Simulation summary

At the RPBE//rev-vdW-DF2 level, dissociation of adsorbed Si2H6 into SiH3SiH2* and H* on the Ni/Si-terminated (111) surface of NiSi at a Cp precoverage of 1.9 nm⁻² (cell cross-section 1.54 nm^2) (remark: getting through the layer probably has a higher barrier) shows a transition-state energy relative to the separately adsorbed products of 1.52 eV and an ETS − E(gas-phase reactant) of 0.43 eV. At the RPBE//rev-vdW-DF2 level, the reaction SiH2I2* → SiH2I* + I* on Ni-terminated δ-Ni2Si(100) (axes b < a < c) precovered with 13.4 Si per nm² (cell cross-section 1.05 nm^2) (remark: the surface itself rearranges; the saddle is mainly another motion than the bond's breaking) shows a transition-state energy relative to the separately adsorbed products of 1.88 eV and an ETS − E(gas-phase reactant) of 0.64 eV. According to RPBE//rev-vdW-DF2, the elementary step HCOOH* → HCOO* + H* on (CH3)3CN-covered Mo(110) with 2.9 preadsorbed (CH3)3CN per nm² (cell cross-section 1.75 nm^2) has a transition-state energy relative to the separately adsorbed products of 1.72 eV. According to r2SCAN+rVV10//rev-vdW-DF2, the reaction Si3H8* → SiH3SiH2SiH2* + H* on Si-terminated tetragonal MoSi2(112) precovered with 6.5 Br per nm² (1.24 nm² cell) (remark: the same calculation in rev-vdW-DF2 missed its lab check on clean surfaces' barriers; the surface itself rearranges; the layer rearranges into a higher form than its reference, and a lower one may exist; the layer has a lower arrangement that the search missed) has a transition-state energy relative to the separately adsorbed products of 1.19 eV.